First-principles data

Task: estimate the r2SCAN on HSE06 geometries result for Na on Ga's site in wurtzite GaN (space group P63mc) (charge +1, spin 3/2, about C3v symmetry, nucleus: Na with 4 N at 2.22 to 2.23 Å, part of the defect, 2.23 Å from the atom with the most spin) (remark: the isotropic part lacks core polarization).
Answer: isotropic ²³Na hyperfine coupling a -18.3 MHz and axial ²³Na hyperfine coupling b (A∥ = a + 2b) -1.57 MHz

Q: What does r2SCAN on HSE06 geometries give for gallium-site sodium (Na_Ga) in beta-gallium sesquioxide (charge -1, spin 1/2, on the Ga site with 6 O at a mean 2.00 Å, about C1 symmetry, nucleus: Na with 6 O at 2.11 to 2.28 Å, part of the defect, 2.28 Å from the atom with the most spin) (remark: the isotropic part lacks core polarization)?
A: The isotropic ²³Na hyperfine coupling a is -5.17 MHz and the axial ²³Na hyperfine coupling b (A∥ = a + 2b) is 2.25 MHz.